Computed values

| compound | case | functional | remark | result |
|---|---|---|---|---|
| HF/β-Si3N4(0001) (adsorbed amount 4.0 nm⁻², surface groups before adsorption: 6.0 F/nm² and 6.0 NH/nm²) | cell area 1.50 nm² | r²SCAN+rVV10 | a rebuilt layer, which a real surface needn't reach; from a provisional projection | mean ICOHP of the intact back bonds to Si before the modification (lifted surface N bonded to 1 H of the added atoms) -8.79 eV; mean ICOHP of the intact back bonds to Si after the modification (lifted surface N bonded to 1 H of the added atoms) -9.45 eV |
| Si(100)-(2×1) surface with every dimer terminated by one H per atom, loaded with 3.4 HF/nm² | cell area 1.18 nm² | r²SCAN+rVV10 | a rebuilt layer, which a real surface needn't reach; from a provisional projection | mean ICOHP of the intact back bonds to Si before the modification (surface Si bonded to 1 H of the added atoms) -5.47 eV; mean ICOHP of the intact back bonds to Si after the modification (surface Si bonded to 1 H of the added atoms) -5.61 eV |